DFT results

- Ni2PdIn2 (P3m1): hybrid DFT (HSE06) formation energy -0.3 eV per atom
- Co3Si (Pm-3m), in the ferromagnetic phase: RPA@PBEsol (remark: doubtful: it includes the strain energy of another functional's geometry) formation energy -0.1 eV per atom
- Hf2ZrCo2Ga6 (Pmmn): DFT-PBE formation energy -0.4 eV per atom
- BeCdSnO4 (I-4): hybrid DFT (HSE06) formation energy -1.8 eV per atom
- SrCaZr2O6 (P4/mmm): SevenNet-0 (machine-learned potential) formation energy -3.2 eV per atom
- ScTiPbN (P-6m2): hybrid DFT (HSE06) (remark: doubtful: it includes the strain energy of another functional's geometry) formation energy -1.1 eV per atom
- Pb2MgSnS4 (R-3m): PET-OMAD-S (machine-learned potential) formation energy -0.7 eV per atom
- Sr8Ir4CoPd3 (R3m): hybrid DFT (HSE06) (remark: doubtful: it includes the strain energy of another functional's geometry) formation energy -0.3 eV per atom
- CuNi3S4 (P-43m): PET-OMat-S (machine-learned potential) formation energy -0.2 eV per atom
- Ti3Te4 (C2/m): DFT (r2SCAN) formation energy -0.8 eV per atom
- CeNiSi (P6_3/mmc): DFT-PBEsol formation energy -0.7 eV per atom
- InPb2 (I4/mmm): RPA@r2SCAN (remark: doubtful: it includes the strain energy of another functional's geometry) formation energy 0.0 eV per atom
- Mg2Zn4SeTe5 (P3m1): DFT-PBEsol formation energy -0.6 eV per atom
- Hf2Au2Al3Ga (Fmmm): OFR2 (remark: doubtful: it includes the strain energy of another functional's geometry) formation energy -0.5 eV per atom
- MgAl2B6 (P6/mmm): RPA@r2SCAN formation energy -0.1 eV per atom
- RbSc2TlSe4 (P-6m2): rSCAN formation energy -1.6 eV per atom